Within HSE06, hydrogen interstitial close to the amorphous Al$_{2}$O$_{3}$/amorphous InGaZnO$_{4}$ interface (amorphous InGaZnO$_{4}$ layer, 0.5 Å away from interface 1, bonded to 1 oxygen when the charge is +1, and to 1 gallium and 1 zinc when it is -1) (remark: one site in one model; one charge is only metastable; this method missed its lab check) is found to have an E(+1/0) − E$_{V}$, with E$_{V}$ of amorphous InGaZnO$_{4}$ of 6.11 eV, a trap level (+1/0) below E$_{C}$ of a-InGaZnO$_{4}$ of -3.49 eV, an E(+1/0) − E$_{V}$, with E$_{V}$ of amorphous Al$_{2}$O$_{3}$ of 5.72 eV, a trap level (+1/0) below E$_{C}$ of a-Al$_{2}$O$_{3}$ of -0.28 eV, an E(+1/-1) − E$_{V}$, with E$_{V}$ of amorphous InGaZnO$_{4}$ of 3.98 eV and a trap level (+1/-1) below E$_{C}$ of a-InGaZnO$_{4}$ of -1.36 eV.

an O vacancy with 2 H added, near the interface between amorphous SiO$_{2}$ and the amorphous InGaZnO$_{4}$ beneath it (model 2) (1.7 Å into the a-SiO$_{2}$ from interface 1) was studied in HSE06 (remark: one site in one model; the passivant doesn't stay bonded at the defect; includes a wider rearrangement of the stack; an unsure charge correction; its depth differs with its charge; this method missed its lab check), where its E(+4/0) − E$_{V}$, with E$_{V}$ of amorphous InGaZnO$_{4}$ equals 2.38 eV.

an O monovacancy next to 2 Y substituted for 2 Hf near the interface of amorphous InGaZnO$_{4}$ capped with amorphous HfO$_{2}$ (0.0 Å into the a-HfO$_{2}$ from interface 1) was studied in r2SCAN (remark: one site in one model; one charge is only metastable; a nearby site is lower; a lower state of another sort isn't counted; includes a wider rearrangement of the stack; the same calculation in HSE06 missed its lab check), where its E(0/-1) − E$_{V}$, with E$_{V}$ of amorphous InGaZnO$_{4}$ equals 3.70 eV and its E(0/-2) − E$_{V}$, with E$_{V}$ of amorphous InGaZnO$_{4}$ equals 2.73 eV.